Computed values

crystal & space group & system & functional & remark & substitutional energy [eV] \\
\hline
kesterite Cu2ZnGeS4 & - & Ca_Zn, 1 in every 5 substituted & LDA & doubtful: it includes the strain energy of another functional's geometry & -1.64 \\
InAl4BAs6 & P3m1 & Zn substituting for In, 1 in 4 & TM & doubtful: it includes the strain energy of another functional's geometry & -0.18 \\
Al3PAs2 & Pm & C substituting for P (site 1 of 2), 1 in 8 & r²SCAN & - & 2.63 \\
Pt1 S3 Se1 Sn1 & Cm & As_Se (next to 3 Sn), 1 in every 6 substituted & HSE06+D3(BJ) & doubtful: it includes the strain energy of another functional's geometry & 2.03 \\